When As_Si in larnite (dicalcium silicate) is calculated with r2SCAN with HSE06 band edges, the zero-phonon line energy E_ZPL for capture of a hole by the defect with charge -1 is 3.37 eV, the d_FC (hole capture, initial charge state -1) is 2.20 eV, the mean phonon energy ħω for hole capture at q = -1 is 31 meV, the lower limit of the Huang-Rhys parameter for hole capture at q = -1 is 69.9, the crossing-point barrier for nonradiative multiphonon hole capture by the center in charge state -1 is 0.16 eV and the luminescence band maximum for radiative capture of a hole by the defect with charge -1 is 1.17 eV.
We ran r2SCAN with HSE06 band edges on interstitial H in K2Pb(SO4)2 [R-3m] (in the growth that favours it most) and found that its formation energy with the Fermi level at midgap is 1.38 eV.
We ran r2SCAN+rVV10 on a neutral Sn vacancy in Ga4SnSb2Te [I-42m] (Sn-rich) (remark: ends as Ga on Sn's site beside a vacancy of Ga) and found that its energy of formation is 1.7 eV.
In experiments on SiC (6H, P63mc), the electron affinity is 3.45 eV. When a 8H-silicon carbide(10-10) slab (outermost layer a half-occupied layer of Si2C2, subsurface Si3C3, from the bulk band edges) is calculated with HSE06, the EA is 3.8 eV.